HSE06 run on CrB-type tantalum monoboride finished: theoretical band gap Eg = 0.00 eV; vs lab value: band gap = 0 eV (a metal, no gap)
HSE06 run on LaYMn2CSi2 (space group Cm) finished: formation energy = -0.09 eV atom⁻¹
r2SCAN run on K2PbBr6 (potassium lead bromide) (space group #87) (remark: doubtful) finished: orientationally averaged effective hole mass (harmonic average) = 2.239 m₀
SevenNet-l3i5 (machine-learned potential) run on intermetallic MnPt2Co (space group #139) (remark: not the ground state) finished: atomic volume = 13.9 Å3/atom
r²SCAN+SOC run on intermetallic NbMoPtAl5 (space group #25) finished: atomic volume = 15.3 Å3/atom
PBEsol run on LuBaTe2H (space group #123), constrained to the BaLuTe2F lattice finished: elastic stiffness constant C33 = 75.50 GPa, elastic stiffness constant C44 = 16.06 GPa, Voigt-Reuss-Hill Poisson ratio ν_VRH = 0.240, longitudinal wave velocity of the polycrystalline aggregate = 3.399 km/s, transverse sound velocity vt of the polycrystalline aggregate = 1.989 km/s, ΘD (elastic) = 212.2 K
PBEsol run on PdPbI6 (palladium lead iodide) (space group #166), biaxial ε∥ = +1.5%, (0001) plane (remark: doubtful: the average over energy may be far from the value at the Fermi level itself, and can even change the other way) finished: average DOS within approximately ±0.2 eV of the Fermi level = 0.455 states/eV per atom
HSE06 run on cubic lanthanum ferrite (space group #221) finished: net magnetization = 1.00 μ_B/atom; vs lab value: LaFeO3 (orthorhombic perovskite, Pnma): saturation moment per atom = 0.0088 μB (single crystal, in a saturating field, weak ferromagnetic moment of canted antiferromagnet)
r2SCAN run on baddeleyite-type scandium oxyfluoride, biaxial ε∥ = +2%, (001) plane finished: direction-averaged in-plane stress σip (positive for tension) = 5.469 GPa
r2SCAN run on Sn5CdTe6 (tin cadmium telluride) (space group #12), +3% [010] uniaxial strain finished: E_strained − E_unstrained = 4.297 meV atom⁻¹, longitudinal stress in uniaxial tension (+) or compression (−) = 1.489 GPa
MS-PBEl run on VHf2C2N (space group #44) (remark: doubtful: it includes the strain energy of another functional's geometry) finished: formation energy = -0.97 eV atom⁻¹
MACE-MPA-0 (machine-learned potential) run on weberite-type Ag2Te2O7, +1.5% equibiaxial strain in (001), other strain components zero finished: E_strained − E_unstrained = 5.339 meV atom⁻¹, direction-averaged in-plane stress σip (positive for tension) = 4.046 GPa
PBEsol run on intermetallic Ta4TiFe (space group #12) finished: lowest optical phonon frequency at Γ (imaginary shown as negative) = 98.30 cm^-1
PBEsol run on CdCu2GeS3Se (space group #8) finished: lowest optical phonon frequency at Γ (imaginary shown as negative) = 54.24 cm^-1
r2SCAN run on intermetallic TiRuRhAl (space group #216) finished: lattice parameter a = 6.053 angstrom, density = 8.351 g/cm3, mean distance to the closest neighbouring atom = 2.621 angstrom
HSE06 run on Cs2Au2SeS5 (space group C2) finished: formation energy = -0.54 eV atom⁻¹
PBEsol run on MgZn4O5 (magnesium zinc oxide) (space group #71), biaxial ε∥ = +1%, (001) plane (remark: doubtful) finished: orientationally averaged effective hole mass (harmonic average) = 0.883 m₀
OFR2 run on Zr2WTi2C5 (zirconium tungsten titanium carbide) (space group #160), -1% [0001] uniaxial strain finished: average DOS within approximately ±0.2 eV of the Fermi level = 0.257 states/eV per atom
HSE06 run on Mg2AgAlTe4 (magnesium silver aluminum telluride) (space group #121), -1.5% equibiaxial strain in (100), other strain components zero finished: electron effective mass m* = 0.17 m₀
LDA run on carbon diselenide (space group #60) finished: atomic volume = 25.3 Å3/atom
SevenNet-l3i5 (machine-learned potential) run on stannite ZnAg2SiSe4, biaxial ε∥ = -1.5%, (001) plane finished: atomic volume = 24.7 Å3/atom
WC run on AgNi2VS4 (silver nickel vanadium sulfide) (space group #111), biaxial ε∥ = +2%, (001) plane finished: net magnetization = 0.20 μ_B/atom
GFN1-xTB (tight binding) run on In3Al2P3As2 (space group R3m), -1.2% biaxial strain in the (0001) plane finished: E_strained − E_unstrained = 2.542 meV atom⁻¹, direction-averaged in-plane stress σip (positive for tension) = -1.373 GPa
PBEsol+D3(BJ) run on Al4N2AsSb (space group #156) finished: average DOS within approximately ±0.2 eV of the Fermi level = 0.273 states/eV per atom